DFT results

Calculations on Hf_Si in IrSi(011) (Si termination, depth 1.5 Å) (axes b < a < c) with rev-vdW-DF2 (remark: a whole plane shifted sideways, so it may depend on the slab's size) yield a Hf height above the topmost atoms of the clean surface of -1.67 angstrom, a Δr(Hf) relative to the lattice site of 0.60 angstrom, a minimum Hf–Ir interatomic distance of 2.57 angstrom, a minimum Hf–Si interatomic distance of 2.80 angstrom, a QTAIM charge of Hf of 1.62 e and a greatest distance moved by a host atom of 0.68 angstrom.
Calculations on stepped Ir(211) with one Ir atom at a depth of 4.6 Å replaced by Hf with rev-vdW-DF2 yield a Hf height above the topmost atoms of the clean surface of -4.57 angstrom, a Δr(Hf) relative to the lattice site of 0.03 angstrom, a minimum Hf–Ir interatomic distance of 2.74 angstrom, a QTAIM charge of Hf of 1.62 e and a greatest distance moved by a host atom of 0.07 angstrom.
With rev-vdW-DF2, we obtain for Hf in place of one Cu atom 3.7 Å below the Cu(110) surface a Hf height above the topmost atoms of the clean surface of -3.64 angstrom, a Δr(Hf) relative to the lattice site of 0.10 angstrom, a minimum Hf–Cu interatomic distance of 2.60 angstrom, a QTAIM charge of Hf of 1.37 e and a greatest distance moved by a host atom of 0.20 angstrom.
With rev-vdW-DF2, we obtain for Hf_Si in PtSi(011) (Si termination, depth 5.1 Å) (axes b < a < c) a Hf height above the topmost atoms of the clean surface of -5.09 angstrom, a Δr(Hf) relative to the lattice site of 0.41 angstrom, a minimum Hf–Pt interatomic distance of 2.58 angstrom, a minimum Hf–Si interatomic distance of 2.94 angstrom, a QTAIM charge of Hf of 1.73 e and a greatest distance moved by a host atom of 0.64 angstrom.